compound & space group & case & functional & mean electron effective mass [m_e] \\
\hline
MgAg$_2$SiTe$_4$ & I$\bar{4}$2m & -1% uniaxial strain along [110] & HSE & 0.16 \\